| Crystal | Symmetry | System | Theory | Result |
|---|---|---|---|---|
| AlPd₂ | Pnma, no. 62 | - | r²SCAN | shear modulus 58 GPa; Young's modulus 156 GPa |
| Gd₃O₃Sb | C2/m, no. 12 | temperature: 300 | Boltzmann equation in PBEsol | mean width of the phonons, as a share of their frequency, at 300 K by the Boltzmann equation in PBEsol 2.64 %; share of the lattice thermal conductivity that is tunnelling between modes at 300 K by the Boltzmann equation in PBEsol 6.51 % |